Compound & System & Functional & Remark & Solution energy of neodymium for host + hexagonal Nd$_{2}$O$_{3}$ → Nd-doped host + monoclinic HfO$_{2}$ [eV per Nd] & Change in vacuum-level offset upon doping (face nearer the dopants minus far face) [eV] \\
\hline
a free-standing (101) film of 6 cation layers cut from tetragonal (P42/nmc) Hf0.5Zr0.5O2 & indexed on a 3.6 × 3.6 × 5.2 Å cell, Hf and Zr in alternate planes, bare, doped with 2 Nd for Hf and 1 O vacancy per 45 Å² cell, dopants in the second cation layer & r²SCAN on r²SCAN+rVV10 geometries & not checked against measurements; the doped film is only metastable & -0.639 & -1.29 \\
unsupported (100) nanosheet comprising 6 cationic layers of orthorhombic Pca21-HfO$_{2}$ & polar axis c, 1×2 cell, bare, doped with 2 Nd for Hf and 1 O vacancy per 51 Å² cell, dopants in the second cation layer & PBEsol on r²SCAN+rVV10 geometries & not checked against measurements; the doped film is only metastable & 0.555 & -0.90 \\